Computed values

Crystal & Space group & System & Functional & Electron work function [eV] & experiment \\
\hline
(201)-oriented CaIr$_2$GaSi surface & P4/nmm, No. 129 & - & r2SCAN & 3.7 & - \\
(0001)-oriented Co$_3$GaGe$_2$ surface & P6/mmm, No. 191 & - & r2SCAN & 4.9 & - \\
(105)-oriented Ti$_5$VFe$_4$ surface & P4/mmm, No. 123 & - & r2SCAN & 4.5 & - \\
(332)-oriented W$_4$Mo$_5$ surface & I4/mmm, No. 139 & - & r2SCAN & 4.1 & - \\
(112)-oriented Ta$_2$Ge surface & I4/mcm, No. 140 & - & r2SCAN & 4.2 & - \\
CsCl-type LiHg & Pm-3m & (211) surface & r2SCAN & 3.4 & - \\
Ta2MnAl3 & R-3m & (02-21) surface & r2SCAN & 4.2 & - \\
(110)-oriented TcCoSi$_4$ surface & I4/mcm, No. 140 & treated as non-magnetic & r2SCAN & 4.9 & - \\
(100)-oriented MgPd$_3$Sn surface & C2/c, No. 15 & - & r2SCAN & 4.5 & - \\
Nb$_2$O$_3$ (niobium(III) oxide) & C2/c, No. 15 & (31$\bar{1}$)-oriented surface & r2SCAN & 4.0 & - \\
(131)-oriented Zr$_5$NbC$_6$ surface & C2/m, No. 12 & - & r2SCAN & 3.7 & - \\
(210)-oriented Ca$_3$MgO surface & Pm$\bar{3}$m, No. 221 & - & r2SCAN & 2.9 & - \\
Sc2Hf2N3 & C2/m & (101) surface & r2SCAN & 2.6 & - \\
Ni$_3$Si (trinickel silicide) & Pm$\bar{3}$n, No. 223 & (321)-oriented surface, treated as non-magnetic & r2SCAN & 4.8 & - \\
Ru3Os & P63/mmc & (0001) surface & r2SCAN & 5.1 & - \\
Li3ScBi2 & P-3m1 & (01-11) surface & r2SCAN & 2.9 & - \\
CaCe2ThN4 & I4/mmm & (105) surface & r2SCAN & 1.6 & - \\
(321)-oriented bcc cobalt surface & - & - & r2SCAN & 4.5 & Co (P63/mmc): work function = 4.97 eV (photoelectric) \\
(101)-oriented Sc$_2$Ni$_4$Ga$_3$ surface & Cmce, No. 64 & treated as non-magnetic & r2SCAN & 4.4 & - \\
(310)-oriented Ta$_2$Be surface & I4/mcm, No. 140 & - & r2SCAN & 4.2 & - \\
(101)-oriented Na$_3$Ag$_4$Sb$_4$ surface & Immm, No. 71 & - & r2SCAN+rVV10 & 3.5 & - \\
(201)-oriented Sc$_2$Ni$_2$Zn surface & P4/mbm, No. 127 & treated as non-magnetic & r2SCAN & 3.7 & - \\
(111)-oriented ScHf surface & Pmma, No. 51 & - & r2SCAN & 3.6 & - \\
(103)-oriented Ni$_3$RhAl$_4$ surface & P4/mmm, No. 123 & treated as non-magnetic & r2SCAN & 4.7 & - \\
ScCu3Ga2 & P63/mmc & (0001) surface & r2SCAN & 4.1 & - \\
(11$\bar{2}$0)-oriented Mn$_3$Co$_4$Ge surface & R$\bar{3}$m, No. 166 & - & r2SCAN & 4.4 & - \\
(21$\bar{3}$0)-oriented Hf$_5$NiSb$_3$ surface & P6$_3$/mcm, No. 193 & treated as non-magnetic & r2SCAN & 4.1 & - \\
(001)-oriented ZrMoN surface & P4/nmm, No. 129 & - & r2SCAN & 2.8 & - \\
InGe2Te3 & Immm & (010) surface & r2SCAN+rVV10 & 4.4 & - \\
(110)-oriented Fe$_5$Co$_4$ surface & I4/mmm, No. 139 & - & r2SCAN & 4.9 & - \\
(310)-oriented Sc$_3$ZnC surface & Pm$\bar{3}$m, No. 221 & - & r2SCAN & 3.2 & - \\
(01$\bar{1}$5)-oriented Sc$_4$BS$_3$ surface & R$\bar{3}$m, No. 166 & - & r2SCAN & 2.9 & - \\